Compound & Symmetry & Theory & Result & measured \\
\hline
ordered Si₀.₅Ge₀.₅ & Pm & PBE0 & computed maximum gap around the Fermi energy 1.673 eV; computed HOMO-LUMO energy gap ΔEHL 1.673 eV & Si0.5Ge0.5 (alloy, amorphous): optical gap 1.43 eV (film, hydrogenated a-Si,Ge:H, about 50 at.% Ge, magnetron sputtered, Tauc plot) \\
Al₂S₃ (aluminum sulfide) & R-3c & MACE-MPA-0 (machine-learned potential) & cell volume per atom 17.6 A^3/atom & - \\